Calculations on an In atom (bonded to 6 O; 2.54 Å from the defect) at interstitial H (charge -1; as a hydroxyl; nearest metals Zn at 2.1 Å, Ga at 2.4 Å, In at 2.5 Å, Zn at 2.6 Å and Zn at 2.7 Å) in InGaZnO₄ with an amorphous structure with r2SCAN (remark: such values missed their lab check, which had only other elements; a learned potential made the glass; metals trap two of the electrons, and in HSE06 such forms are almost never as stable as charge +1; includes a lasting rearrangement of the glass) yield a ¹¹⁵In nuclear quadrupole coupling constant (C_Q) of -260 MHz and an asymmetry η_Q of the quadrupole coupling tensor of 0.37.
Calculations on thermal ALD of TiSi2 on Si-terminated C54-TiSi2(111) from TiCl4, then SiHCl3, then H2 (doses: 10 Pa for 2 s then 100 Pa for 10 s then 100 Pa for 10 s, with 5 s purges) with a mean-field microkinetic model on r²SCAN+rVV10//rev-vdW-DF2 (worse than guessing on published processes) (remark: this model missed its lab check; saturation is unsure, as dense layers rebuild the surface; no growth of TiSi2; that may be false, as this functional puts deposition too far uphill; the amount may depend on the film's assumed reach) yield a net growth per cycle of silicon at a deposition temperature of 100 °C of 0.00 atoms/nm² and a net growth per cycle of titanium at a deposition temperature of 100 °C of 0.00 atoms/nm².
With PBEsol ΔSCF on r²SCAN+rVV10 geometries, we obtain for a C atom (bonded to 3 H and C; one of 2 alike) of gaseous isopropoxodimethylindium (InMe2(OiPr)) (single molecule in vacuum) (remark: its lab check passed, but lacked some of these elements) a C 1s core ionization energy (vacuum-level reference, calibrated using one measured peak) of 289.93 eV and a C 1s CLS relative to C coordinated to 4 H in an isolated CH₄ molecule of -0.91 eV.
Calculations on non-polar orthorhombic (Pbcn) HfO2 (clamped to the polar phase's (001) plane at -2% biaxial strain, in its own lowest orientation) with r²SCAN+rVV10 yield a cell volume normalized per cation site of 36.10 Å3 and an average in-plane normal stress, (σ_1 + σ_2)/2, tension positive of -2.6 GPa.
With scalar-relativistic r²SCAN, we obtain for the Al–Au pair (neutral atoms, isolated) (lowest electronic state identified) an energy of the next electron configuration found above the lowest at 0.3 Å separation of 0.32 eV, an energy of the next electron configuration found above the lowest at 0.35 Å separation of 0.50 eV, an energy of the next electron configuration found above the lowest at 0.5 Å separation of 0.52 eV, an energy of the next electron configuration found above the lowest at 0.6 Å separation of 0.15 eV, an energy of the next electron configuration found above the lowest at 0.7 Å separation of 0.36 eV and an energy of the next electron configuration found above the lowest at 0.8 Å separation of 0.34 eV.
With optB88-vdW//rev-vdW-DF2, we obtain for Cp adsorbed on Al/Ni-terminated NiAl(110) precovered with 0.6 Ni(Cp) per nm² (1.64 nm² cell) (remark: the same calculation in rev-vdW-DF2 missed its lab check on clean surfaces) a reaction energy of formation from gaseous CH₄ and gaseous H₂ of 5.49 eV.
Calculations on interstitial Fe next to interstitial H in diamond cubic Si in Fd-3m (charge +1, spin 1, about Cs symmetry, nucleus: Si with 4 Si at 2.34 to 2.36 Å and 1 H at 2.41 Å, 4.63 Å from the atom with the most spin) with DD-PBE0 on HSE06 geometries (remark: the isotropic part lacks core polarization) yield an isotropic hyperfine constant a(²⁹Si) of 9.10 MHz and an anisotropic ²⁹Si hyperfine constant b (A∥ = a + 2b) of 0.28 MHz.
Calculations on a surface Ir atom (bonded to H and 9 Ir; 1.2 Å below the adsorbate-free surface's top heavy atom; one of 3 alike) beside intact adsorbed GaEt3 on Ir(111)-(2×2)-O (θ = 1/4, fcc sites) (surface concentration Γ = 0.98 nm⁻²) with RPBE ΔSCF on r²SCAN+rVV10 geometries (remark: its lab check passed, but had no case like this; at best metastable, as a reacted form is lower) yield an Ir 4f7/2 binding energy (referenced to the Fermi level, calibrated to one measured line) of 60.22 eV and an Ir 4f7/2 CLS relative to the substrate component of -0.59 eV.